| crystal | symmetry | functional | formation energy from the elements [eV/atom] |
|---|---|---|---|
| RhB | P-6m2, hexagonal | r2SCAN meta-GGA | -0.28 |
| Pd4Sr2P3 | I-4m2, tetragonal | r2SCAN meta-GGA | -0.97 |
| TaHf2Si2 | P4/mbm, tetragonal | r2SCAN meta-GGA | -0.84 |
| InMgCuTe3 | C2221, orthorhombic | r2SCAN meta-GGA | -0.58 |
| HfBa2O4 | I4/mmm, tetragonal | r²SCANh | -3.44 |
| IrRuDyBa3O9 | P63mc, hexagonal | r2SCAN meta-GGA | -2.45 |
| TiV3 | Cmmm | DFT (PBEsol) | 0.06 |
| Pd5Mg2Te | Pbam, orthorhombic | r2SCAN meta-GGA | -0.56 |
| TbKSe4 | P4/nbm, tetragonal | r2SCAN meta-GGA | -1.36 |
| δ-Sb2Te | - | r²SCAN+rVV10 | -0.07 |
| BiZnBaF | P4/nmm, tetragonal | r²SCAN+rVV10 | -1.92 |
| PtSi3P2 | P1, triclinic | r²SCAN+rVV10 | -0.46 |